Calculated properties

* one-monolayer-thick SnS nanosheet adopting the SnS structure type, at +1% biaxial strain, relaxed from a polar start: DFT-LDA (remark: not checked against measurements) valence band maximum relative to the vacuum above -4.667 eV, conduction band minimum relative to the vacuum above -3.420 eV
* 5-layer stack of MoS2 in AbA BcB CbC BcB CbC stacking, sites lettered from the bottom, anions in capitals: r²SCAN+rVV10 (remark: not checked against measurements) valence band maximum relative to the vacuum above (at Γ) -5.534 eV, share of the valence band maximum on layer 1 from the bottom 5 %, share of the valence band maximum on layer 2 from the bottom 26 %, share of the valence band maximum on layer 3 from the bottom 38 %, share of the valence band maximum on layer 4 from the bottom 25 %, share of the valence band maximum on layer 5 from the bottom 5 %
* R-stacked bilayer of trigonal prismatic WS$_2$ with the top-layer anions directly above the bottom-layer metal atoms, under a vertical pressure of 2 GPa, sites lettered from the bottom, anions in capitals: rev-vdW-DF2 (remark: not checked against measurements) valence band maximum relative to the vacuum above -5.457 eV, conduction band minimum relative to the vacuum above -4.181 eV
* single layer of SnS-type SnSe, at +4% strain along the zigzag axis with the other axis held, relaxed from a polar start: DFT-LDA (remark: not checked against measurements; the polar form is unstable; another form is lower than the polar one) valence band maximum relative to the vacuum above -4.444 eV, conduction band minimum relative to the vacuum above -3.957 eV
* 5-layer stack of BN in Ab Ca Ab Ca Ac stacking, sites lettered from the bottom, anions in capitals: rev-vdW-DF2 with spin-orbit coupling (remark: not checked against measurements) valence band maximum relative to the vacuum above (at 0.95 of the way from Γ to K) -6.040 eV, share of the valence band maximum on layer 1 from the bottom 0.00 %, share of the valence band maximum on layer 2 from the bottom 0.00 %, share of the valence band maximum on layer 3 from the bottom 0.00 %, share of the valence band maximum on layer 4 from the bottom 36 %, share of the valence band maximum on layer 5 from the bottom 63 %
* MoSe$_2$ (bottom)/WSSe (top) bilayer with stacking sequence AbA BcB and Se-W-S planes in ascending order, sites lettered from the bottom, anions in capitals, strained to a common lattice: DFT-LDA (remark: not checked against measurements) valence band maximum relative to the vacuum above -5.897 eV, conduction band minimum relative to the vacuum above -4.777 eV
* bilayer of MoSSe (Se-Mo-S from the bottom) on MoSSe (S-Mo-Se from the bottom) in AbA CbC stacking, sites lettered from the bottom, anions in capitals: DFT-LDA (remark: not checked against measurements) valence band maximum relative to the vacuum above -6.132 eV, conduction band minimum relative to the vacuum above -4.748 eV
* antiparallel bilayer of CdI2-type ZnCl2 on H-MoTe2 in AbA BaC stacking, sites lettered from the bottom, anions in capitals, strained to a common lattice: HSE06 on r²SCAN+rVV10 geometries (remark: not checked against measurements) valence band maximum relative to the vacuum above (at K) -5.086 eV, share of the valence band maximum on layer 1 from the bottom 100 %, share of the valence band maximum on layer 2 from the bottom 0.00 %, conduction band minimum relative to the vacuum above (at K) -3.551 eV, share of the conduction band minimum on layer 1 from the bottom 100 %, share of the conduction band minimum on layer 2 from the bottom 0.00 %
* α-In$_2$Se$_3$/α-In$_2$Se$_3$ bilayer (top layer fourfold side up, bottom layer fourfold side down, stacking AbBcA BaCcB), under a vertical pressure of 8 GPa, sites lettered from the bottom, anions in capitals: DFT-LDA (remark: not checked against measurements; rough, as the gap is nearly or fully closed; a layer's own planes slip at some shifts, so it may keep its form only by symmetry; the stacking is a saddle in r2SCAN+rVV10 once the layers' own planes may shear) valence band maximum relative to the vacuum above -4.586 eV, conduction band minimum relative to the vacuum above -4.585 eV
* vdW heterobilayer (top layer SnSe$_2$, bottom layer HfSe$_2$, 0° twist, AbC AbC stacking), sites lettered from the bottom, anions in capitals, strained to a common lattice: rev-vdW-DF2 with spin-orbit coupling (remark: not checked against measurements) valence band maximum relative to the vacuum above (at Γ) -5.681 eV, share of the valence band maximum on layer 1 from the bottom 96 %, share of the valence band maximum on layer 2 from the bottom 4 %, conduction band minimum relative to the vacuum above (at M) -5.417 eV, share of the conduction band minimum on layer 1 from the bottom 39 %, share of the conduction band minimum on layer 2 from the bottom 61 %
* one-monolayer-thick NbOI$_2$ nanosheet adopting the NbOI$_2$ structure type, at -4% biaxial strain, relaxed from a polar start: r²SCAN+rVV10 (remark: not checked against measurements; it has no polar well) valence band maximum relative to the vacuum above (at Γ) -5.204 eV, conduction band minimum relative to the vacuum above (at Γ) -4.431 eV
* 4L-MoSe$_2$ (AbA BcB AbA BaB), sites lettered from the bottom, anions in capitals: HSE06 on r²SCAN+rVV10 geometries (remark: not checked against measurements) valence band maximum relative to the vacuum above (at Γ) -5.424 eV, share of the valence band maximum on layer 1 from the bottom 12 %, share of the valence band maximum on layer 2 from the bottom 47 %, share of the valence band maximum on layer 3 from the bottom 35 %, share of the valence band maximum on layer 4 from the bottom 6 %, conduction band minimum relative to the vacuum above (at 0.56 of the way from Γ to K) -3.884 eV
* antiparallel bilayer of boron phosphide on WS2 in AbA Cb stacking, sites lettered from the bottom, anions in capitals, strained to a common lattice: HSE06 on r²SCAN+rVV10 geometries (remark: not checked against measurements) valence band maximum relative to the vacuum above (at K) -5.422 eV, share of the valence band maximum on layer 1 from the bottom 15 %, share of the valence band maximum on layer 2 from the bottom 85 %, conduction band minimum relative to the vacuum above (at K) -4.133 eV, share of the conduction band minimum on layer 1 from the bottom 1 %, share of the conduction band minimum on layer 2 from the bottom 99 %
* a 4-layer stack of H-MoTe2 in AbA BcB CaC BcB stacking, sites lettered from the bottom, anions in capitals: r²SCAN+rVV10 (remark: not checked against measurements) valence band maximum relative to the vacuum above (at Γ) -4.978 eV, share of the valence band maximum on layer 1 from the bottom 4 %, share of the valence band maximum on layer 2 from the bottom 31 %, share of the valence band maximum on layer 3 from the bottom 52 %, share of the valence band maximum on layer 4 from the bottom 13 %, conduction band minimum relative to the vacuum above (at 0.60 of the way from Γ to K) -3.956 eV
* bilayer of α-In2Se3-type Ga2Se3 (fourfold side down) on α-In2Se3-type Ga2Se3 (fourfold side up) in AcBbA BaAcB stacking, sites lettered from the bottom, anions in capitals: HSE06 on r²SCAN+rVV10 geometries (remark: not checked against measurements) valence band maximum relative to the vacuum above (at 0.32 of the way from Γ to M) -6.628 eV, share of the valence band maximum on layer 1 from the bottom 50 %, share of the valence band maximum on layer 2 from the bottom 50 %, conduction band minimum relative to the vacuum above (at Γ) -4.961 eV, share of the conduction band minimum on layer 1 from the bottom 50 %, share of the conduction band minimum on layer 2 from the bottom 50 %
* bilayer WSe$_2$ on monolayer MoSe$_2$ with the stacking sequence AbA/BaB/AbA, sites lettered from the bottom, anions in capitals, strained to a common lattice: HSE06 on r²SCAN+rVV10 geometries (remark: not checked against measurements) valence band maximum relative to the vacuum above (at Γ) -5.324 eV, share of the valence band maximum on layer 1 from the bottom 13 %, share of the valence band maximum on layer 2 from the bottom 61 %, share of the valence band maximum on layer 3 from the bottom 26 %, conduction band minimum relative to the vacuum above (at K) -3.781 eV, share of the conduction band minimum on layer 1 from the bottom 100 %
* MoS$_2$/MoS$_2$/WS$_2$ trilayer (bottom to top) with AbA BaB AbA stacking, sites lettered from the bottom, anions in capitals, strained to a common lattice: DFT-LDA (remark: not checked against measurements) valence band maximum relative to the vacuum above -5.461 eV, conduction band minimum relative to the vacuum above -4.491 eV
* stack of α-In2Se3-type In2S3 (fourfold side down), α-In2Se3-type In2S3 (fourfold side up) and α-In2Se3-type In2S3 (fourfold side down) (bottom to top) in AbBcA BaCcB CaAbC stacking, sites lettered from the bottom, anions in capitals: HSE06 on r²SCAN+rVV10 geometries (remark: not checked against measurements) valence band maximum relative to the vacuum above (at 0.39 of the way from Γ to K) -7.668 eV, share of the valence band maximum on layer 1 from the bottom 50 %, share of the valence band maximum on layer 2 from the bottom 50 %, share of the valence band maximum on layer 3 from the bottom 0.00 %, conduction band minimum relative to the vacuum above (at Γ) -5.893 eV, share of the conduction band minimum on layer 1 from the bottom 9 %
* H-WSTe on MoSe$_2$ (bilayer, AbA CaC, S-W-Te bottom to top), sites lettered from the bottom, anions in capitals, strained to a common lattice: r²SCAN+rVV10 (remark: not checked against measurements) valence band maximum relative to the vacuum above (at Γ) -3.816 eV, share of the valence band maximum on layer 1 from the bottom 57 %, share of the valence band maximum on layer 2 from the bottom 43 %, conduction band minimum relative to the vacuum above (at 0.56 of the way from Γ to K) -3.060 eV, share of the conduction band minimum on layer 1 from the bottom 4 %, share of the conduction band minimum on layer 2 from the bottom 96 %
* AbbA BccB-stacked parallel InSe bilayer, at +1% biaxial strain, sites lettered from the bottom, anions in capitals: rev-vdW-DF2 (remark: not checked against measurements) valence band maximum relative to the vacuum above -5.801 eV, conduction band minimum relative to the vacuum above -5.001 eV
* a 5-layer stack of GaSe in AbbA BccB AbbA BccB AbbA stacking, sites lettered from the bottom, anions in capitals: rev-vdW-DF2 with spin-orbit coupling (remark: not checked against measurements) valence band maximum relative to the vacuum above (at 0.07 of the way from Γ to K) -5.342 eV, share of the valence band maximum on layer 1 from the bottom 10 %, share of the valence band maximum on layer 2 from the bottom 24 %, share of the valence band maximum on layer 3 from the bottom 31 %, share of the valence band maximum on layer 4 from the bottom 24 %, share of the valence band maximum on layer 5 from the bottom 10 %
* 5-layer stack of WSe2 in AbA BcB CbC AcA CbC stacking, sites lettered from the bottom, anions in capitals: rev-vdW-DF2 with spin-orbit coupling (remark: not checked against measurements) valence band maximum relative to the vacuum above (at Γ) -5.049 eV, share of the valence band maximum on layer 1 from the bottom 6 %, share of the valence band maximum on layer 2 from the bottom 31 %, share of the valence band maximum on layer 3 from the bottom 40 %, share of the valence band maximum on layer 4 from the bottom 20 %, share of the valence band maximum on layer 5 from the bottom 4 %
* polar α-In$_2$Se$_3$-type monolayer Ga$_2$S$_3$ covered with a monolayer of MoS$_2$, 2×2 on √3×√3 cells, rotated by 30°, the polar layer strained to fit, the polar layer's dipole towards MoS2, which lies on its fourfold side: HSE06 on r²SCAN+rVV10 geometries (remark: not checked against measurements) valence band maximum relative to the vacuum above (at 0.50 of the way from Γ to K in the supercell's folded zone) -6.065 eV, share of the valence band maximum on layer 1 from the bottom 100 %, share of the valence band maximum on layer 2 from the bottom 0.00 %, conduction band minimum relative to the vacuum above (at K in the supercell's folded zone) -4.211 eV, share of the conduction band minimum on layer 1 from the bottom 0.00 %, share of the conduction band minimum on layer 2 from the bottom 100 %
* BN monolayer on a polar CuInP$_2$Se$_6$ monolayer, √7×√7 on 1×1 cells, rotated by 19°, the polar layer strained to fit, the polar layer's dipole away from BN, which lies on its side without the Cu: rev-vdW-DF2 (remark: not checked against measurements) valence band maximum relative to the vacuum above -5.920 eV, conduction band minimum relative to the vacuum above -5.184 eV